Calculated properties

F at the Σ13 (510) symmetric tilt grain boundary about [001] in bcc Mo, one segregated atom for every 0.76 nm² of boundary | PBEsol (remark: the same calculation in r2SCAN missed its lab check) | E$_{seg}$ at the most favorable segregation site, relative to a substitutional site in bulk Mo (negative if bound): -2.81 eV